Simulation summary

Calculations on the reaction Ru(chd)(CO)* → Ru(CO)* + chd* on Ru(10-15) (chd: 1,3-cyclohexadiene) with r2SCAN+rVV10//rev-vdW-DF2 (remark: the same calculation in rev-vdW-DF2 missed its lab check) yield an activation barrier from the adsorbed reactant of 0.72 eV. With optB88-vdW//rev-vdW-DF2, we obtain for the reaction TaCl3* → TaCl2* + Cl* on N-terminated ε-TaN(10-11) (remark: the same calculation in rev-vdW-DF2 missed its lab check) an activation barrier from the adsorbed reactant of 0.28 eV and an energy of the transition state relative to the gas-phase reactant of -5.42 eV. With optB88-vdW//rev-vdW-DF2, we obtain for the reaction RhCp(CO)2* → Rh(CO)2* + (Cp)* on Rh(111) precovered with 5.1 O per nm² (1.57 nm² cell) (remark: the same calculation in rev-vdW-DF2 missed its lab check on clean surfaces' barriers; a lower path may have been missed; DFT didn't follow the whole path) an activation barrier from the adsorbed reactant of 1.41 eV and an energy of the transition state relative to the gas-phase reactant of -1.36 eV. With r2SCAN+rVV10//rev-vdW-DF2, we obtain for O-O bond scission in adsorbed O2 to give 2 O* on Cu(111) (remark: the same calculation in rev-vdW-DF2 missed its lab check) an activation barrier from the adsorbed reactant of 0.12 eV and an energy of the transition state relative to the gas-phase reactant of -1.04 eV. With r2SCAN+rVV10//rev-vdW-DF2, we obtain for CH3NCH2(ads) → CH3NCH(ads) + H(ads) on the Mo(111) surface (remark: the same calculation in rev-vdW-DF2 missed its lab check) an activation barrier from the adsorbed reactant of 0.52 eV and an energy of the transition state relative to the gas-phase reactant of -2.05 eV. With rev-vdW-DF2, we obtain for CH3N(CH2)CH2CH2N(CH3)CH3 loss from surface-bound Co(CH3N(CH2)CH2CH2N(CH3)CH3), with both fragments remaining adsorbed, on Co/Si-terminated CoSi(100) (remark: this method missed its lab check; DFT didn't follow the whole path) an activation barrier from the adsorbed reactant of 2.07 eV. With optB88-vdW//rev-vdW-DF2, we obtain for scission of surface-bound Al(C2H5)3Cl into surface-bound Al(C2H5)2Cl and C2H5 on the Al/Ni termination of NiAl(110) (remark: the same calculation in rev-vdW-DF2 missed its lab check) an activation barrier from the adsorbed reactant of 0.49 eV. With optB88-vdW//rev-vdW-DF2, we obtain for the reaction Co(iPr-amd)2* → Co(CH3CH(CH2)NC(CH3)NCH(CH3)CH3)(iPr-amd)* + H* on Co(0001) (iPr-amd: N,N'-diisopropylacetamidinate) (remark: the same calculation in rev-vdW-DF2 missed its lab check) an activation barrier from the adsorbed reactant of 1.03 eV and an energy of the transition state relative to the gas-phase reactant of -2.19 eV. Calculations on CH2CHC(O)CHCHCHCH(ads) → CH2CHC(O)CHCHCHC(ads) + H(ads) on the Ni(111) surface with r2SCAN+rVV10//rev-vdW-DF2 (remark: the same calculation in rev-vdW-DF2 missed its lab check; close to its periodic image, so may depend on the cell's size) yield an activation barrier from the adsorbed reactant of 0.55 eV. With rev-vdW-DF2, we obtain for the dissociation of Mo(NH2)F3* into MoF3* and NH2* on Mo/N-terminated β-Mo2N(001) (remark: this method missed its lab check) an activation barrier from the adsorbed reactant of 1.19 eV. Calculations on CH2CC(ads) → CHCC(ads) + H(ads) on the Ir(211) surface with RPBE//rev-vdW-DF2 yield an activation barrier from the adsorbed reactant of 1.21 eV. With RPBE//rev-vdW-DF2, we obtain for the reaction Rh(C2H4)* → Rh* + C2H4* on Si-terminated MnP-type RhSi(011) (axes b < a < c) an activation barrier from the adsorbed reactant of 1.34 eV. Calculations on the fragmentation of adsorbed SiF2CH3 into CH3 and SiF2 adspecies on Si-terminated t-MoSi2(112) with rev-vdW-DF2 (remark: this method missed its lab check; only an estimate, as no saddle converged) yield an activation barrier from the adsorbed reactant of 0.84 eV. With optB88-vdW//rev-vdW-DF2, we obtain for the reaction SiHI(a) → SiH(a) + I(a) on δ-Ni2Si(100), Ni termination, b < a < c axis convention (remark: the same calculation in rev-vdW-DF2 missed its lab check) an activation barrier from the adsorbed reactant of 0.36 eV. With RPBE//rev-vdW-DF2, we obtain for the reaction SiIN(C(CH3)(NCH3))(CH3)* → SiN(C(CH3)(NCH3))(CH3)* + I* on Sc/Si-terminated ScSi(010) (axes c < a < b) (remark: the program warned about an electronic state; the barrier may be far too high, as the path may not begin at the reactant's lowest pose) an activation barrier from the adsorbed reactant of 1.40 eV. Calculations on the reaction Ti(NH)Br* → TiNBr* + H* on N/Ti-terminated TiN(100) with optB88-vdW//rev-vdW-DF2 (remark: the same calculation in rev-vdW-DF2 missed its lab check; the barrier may be too low, as DFT didn't follow the whole path) yield an activation barrier from the adsorbed reactant of 0.95 eV.